DFT results

near-interfacial Si DB (three back bonds to C) with added O in a stack of SiO2 on {0001}-oriented 4H-SiC, 0.8 Å deep in 4H-SiC, interface 1, Si-face (0001) 4H-SiC/SiO2; hybrid DFT (HSE06) (remark: one site in one model; the site was built around H, so may be tight; a lower structure may be missing; not checked against measurements); binding energy with respect to atomic O (positive = exothermic binding), q = 0 → 0: 4.35 eV